First-principles data

solid-to-gas transition of HgI2, layered structure, space group I41/amd, 8 formula units per primitive cell; rev-vdW-DF2 (remark: this method missed its lab check on differences between like compounds; probably too high, as the crystal has no thermal expansion or disorder); molar sublimation entropy Δ_subS_m(298 K, 1 bar) 152 J/(mol K)
the sublimation Y2(OtBu)2(C5H5)4(s) → Y2(OtBu)2(C5H5)4(g), molecular crystal, space group P21/c, 2 formula units per primitive cell, hypothetical packing copied from the Er analogue; rev-vdW-DF2 (remark: this method missed its lab check on differences between like compounds; probably too high, as the crystal has no thermal expansion or disorder; a very soft mode may overstate the entropy and pressure); molar sublimation entropy Δ_subS_m(298 K, 1 bar) 230 J/(mol K)
solid Y(hfac)3(C4H6N2)2 (C4H6N2 has SMILES Cn1ccnc1), molecular crystal, space group C2/c, 2 formula units per primitive cell, hypothetical packing copied from the Dy analogue, an ordered model of a disordered crystal; rev-vdW-DF2 (remark: this method missed its lab check on differences between like compounds; probably too high, as the crystal has no thermal expansion or disorder; a very soft mode may overstate the entropy and pressure); molar sublimation entropy Δ_subS_m(298 K, 1 bar) 347 J/(mol K)
solid C6H17BClN (SMILES CC[N+]([BH2-]Cl)(CC)CC), molecular crystal, space group P21, 2 formula units per primitive cell; rev-vdW-DF2 (remark: this method missed its lab check on differences between like compounds; probably too high, as the crystal has no thermal expansion or disorder); molar sublimation entropy Δ_subS_m(298 K, 1 bar) 208 J/(mol K)